Simulation summary

At the DFT-r2SCAN level, ordered HgS0.5Se0.5 in P-4m2 (uniaxial strain ∥ [001]: +0.5%) (remark: without LO-TO splitting) shows a highest optical phonon frequency at Γ of 224 1/cm.
According to DFT-r2SCAN, Cu3 I2 O4 Sr2 in I4/mmm (remark: doubtful) has a net spin moment of 0.1 μ_B/atom.
At the PET-MAD-S 1.6 (machine-learned potential) level, BiSb in Fm-3m shows an E − E(R3m) of 63.29 meV atom⁻¹.
At the DFT-r2SCAN level, Hf1 N3 Ta1 Ti1 in P-3m1 (biaxially strained by -0.75% in the (0001) plane) shows a density of states N(E) averaged over approximately E_F ± 0.4 eV of 0.358 states/eV per atom.